## CuScTiSe2S2 in P4122, (110) facet
r2SCAN meta-GGA results
ionization potential (IP): 5.6 eV

## CsRb2CaH5 in Immm, (110) surface
r2SCAN+rVV10 results
ionization potential (IP): 3.6 eV

## disodium peroxide in Cmce, (111) facet
r2SCAN meta-GGA results
ionization potential (IP): 2.9 eV

## Ge3As2P in C2/m, (20-1) facet
r2SCAN+rVV10 results
ionization potential (IP): 5.2 eV

## copper(II) metavanadate in I-42d, (100) facet
r2SCAN meta-GGA results
ionization potential (IP): 7.7 eV

## CsVO2Cl2 in Pnma, (210) facet
r2SCAN+rVV10 results
ionization potential (IP): 7.6 eV

## Tl10Sr9O14 in C2/m, (20-1) facet
r2SCAN meta-GGA results
ionization potential (IP): 5.3 eV

## Rb2HfO2F2 in I4/mmm, (001) facet
r2SCAN meta-GGA results
ionization potential (IP): 3.1 eV